DFT results

| Crystal | Symmetry | Case | Method | Remark | Result |
|---|---|---|---|---|---|
| amorphous InGaZnO4 (cooled at 3 K/ps) | - | Zn atom (neighbours O at 1.92, 1.93 and 2.12 Å; H at 1.63 Å; nearest metal Ga at 3.03 Å; 1.63 Å from the defect) at interstitial H (charge -1; as H on metal; nearest metals Zn at 1.6 Å, In at 1.8 Å, In at 3.4 Å, In at 3.4 Å and Zn at 3.4 Å) | HSE06 on r2SCAN geometries | such values missed their lab check; a learned potential made the glass; usually not the lowest form at this charge; includes a lasting rearrangement of the glass | quadrupole coupling C_Q of ⁶⁷Zn 24.6 MHz; field-gradient asymmetry η 0.85 |
| amorphous SiO2 surface bearing 4.1 OH groups per nm² | - | methoxo(methyl)bis(methylcyclopentadienyl)hafnium adsorbed on a full inhibitor layer of (dimethylamino)trimethylsilane (bound by SiMe3(NMe2) + H* → SiC3H9* + C2H7N; 2.8 per nm²), less one molecule per cell,, 10 Pa gas pressure, 1.45 nm² cell | transition-state theory on HSE06-D3(BJ)//r2SCAN+rVV10 | not checked against measurements; one patch of a glass that a learned potential made; the slab has a lower form; with estimated vibrations | log10 of the equilibrium fractional coverage by the intact molecule, ignoring reactions (250 °C) -5.7 |
| Ru(cyclo[C(CH2CH2)CHCHCHCHCH])(chd) adsorbed on Ru(10-15) | - | chd: 1,3-cyclohexadiene | RPBE//rev-vdW-DF2 | the same calculation in rev-vdW-DF2 missed its lab check; a bond is so stretched that an adsorbate may be little more than its pieces; some starts fell apart, so it may be short-lived | formation energy (against Ru(s), CH4(g) and H2(g)) 15.40 eV |
| amorphous HfO2 surface bearing 6.7 OH groups per nm² | - | reaction O-H* + SiH3Me → O-SiH2Me* + H2 (SiH3Me = methylsilane), 10 Pa gas pressure, 1.19 nm² cell | transition-state theory on r2SCAN+rVV10 | this method missed its lab check on sticking probabilities; one patch of a glass that a learned potential made; other bonds change too | log10 of the net rate per site in s⁻¹, ignoring competing reactions (150 °C) -0.5; log10 of the net rate per site in s⁻¹, ignoring competing reactions (250 °C) -0.5; log10 of the net rate per site in s⁻¹, ignoring competing reactions (350 °C) -0.4; log10 of the net rate per site in s⁻¹, ignoring competing reactions (450 °C) -0.4 |
| Si(100)-(2×1), with one H on each dimer atom | - | etch step (*Si)SiCl3 + HCl(g) → *SiH + SiCl4(g) (HCl breaking the last Si-Si back bond; once the site has reacted with 2 HCl), 1.18 nm² cell | ωB97M-V//r2SCAN+rVV10 | not checked against measurements; includes a rearrangement after desorption; other bonds change too | desorption energy of the gaseous product -1.32 eV |
| NiAl/AlN/NiAl stack in short circuit ((0001)-oriented wurtzite film, Al-terminated (001) electrodes) | - | 8 cation layers thick, CsCl-type NiAl strained to match the film, single domain with abrupt interfaces, layers numbered along the polarization direction | r2SCAN+rVV10 | not checked against measurements; the electrode is strained by up to 6.0% | out-of-plane polar cation-anion offset in cation plane 1 0.61 Å; out-of-plane polar cation-anion offset in cation plane 2 0.60 Å; out-of-plane polar cation-anion offset in cation plane 3 0.60 Å; out-of-plane polar cation-anion offset in cation plane 4 0.60 Å; out-of-plane polar cation-anion offset in cation plane 5 0.60 Å; out-of-plane polar cation-anion offset in cation plane 6 0.60 Å |
| α-Al2O3 | R-3c | C on Al's site, charge 0, spin 1/2, about C3 symmetry, nucleus: Al with 6 O at 1.86 to 1.96 Å, 5.72 Å from the atom with the most spin, mean of 3 alike | DD-PBE0 on HSE06 geometries | the isotropic part lacks core polarization | isotropic ²⁷Al hyperfine coupling a 1.84 MHz; axial ²⁷Al hyperfine coupling b (A∥ = a + 2b) 0.20 MHz |
| MoO2(CH3)I* fragmentation step giving MoO2I* + CH3* on an Mo(110) slab | - | - | harmonic transition-state theory on r2SCAN+rVV10//rev-vdW-DF2 | the same calculation in rev-vdW-DF2 missed its lab check on barriers; a bond is so stretched that an adsorbate may be little more than its pieces; the barrier may be too low, as DFT didn't follow the whole path | log10 of the backward rate constant in s⁻¹ (300 °C, per site at unit coverages) 4.8 |